Computed values

compound; symmetry; system; method; mean distance to the nearest neighbour [Å]; height between the outermost atoms [Å]; lattice constant a [Å]
MoSn2S6; R-3; sheet, 1 layer; rev-vdW-DF2; 2.466; 2.825; 6.362